formula	space group	functional	remark	energy above hull [meV/atom]	density [g/cm³]
K3PrEr2Se6	C2/m	r2SCAN+rVV10	4f levels left out	6	5.10